r²SCAN run on Mn6MoW2 [#69] (remark: doubtful) finished: mean distance from W to its 14 nearest neighbours = 2.817 Å